First-principles data

Ti2Pb (space group P6_3/mmc, hexagonal) was studied in PET-OMat-S (machine-learned potential) (remark: without LO-TO splitting), where its highest phonon wavenumber at q = 0 (without LO–TO splitting) equals 249 cm⁻¹.

K6O2S (space group P-31m) (at 1.5 GPa) was studied in DFT (r2SCAN) (remark: without LO-TO splitting), where its highest phonon wavenumber at q = 0 (without LO–TO splitting) equals 324 cm⁻¹.

Within DFT (r2SCAN), AuLaO2 (space group R-3m, rhombohedral) (remark: without LO-TO splitting) is found to have a highest phonon wavenumber at q = 0 (without LO–TO splitting) of 638 cm⁻¹.

Ag2ScInBr6 (space group R3, rhombohedral) was studied in DFT (r2SCAN) (remark: without LO-TO splitting), where its highest phonon wavenumber at q = 0 (without LO–TO splitting) equals 217 cm⁻¹.

VWSe3Te (space group P3m1) was studied in rVV10 (remark: without LO-TO splitting), where its highest phonon wavenumber at q = 0 (without LO–TO splitting) equals 319 cm⁻¹.

Within SevenNet-l3i5 (machine-learned potential), Pb2Ti3O8 (space group C2/m, monoclinic) (remark: without LO-TO splitting) is found to have a highest phonon wavenumber at q = 0 (without LO–TO splitting) of 639 cm⁻¹.

Cd3Zn3S4Se2 (space group P3m1, trigonal) was studied in Stillinger-Weber (force field) (remark: without LO-TO splitting), where its highest phonon wavenumber at q = 0 (without LO–TO splitting) equals 442 cm⁻¹.

Within hybrid DFT (HSE06), Pt2Si (space group I4/mmm, tetragonal) (uniaxial [001] strain of -1%) (remark: without LO-TO splitting) is found to have a highest phonon wavenumber at q = 0 (without LO–TO splitting) of 336 cm⁻¹.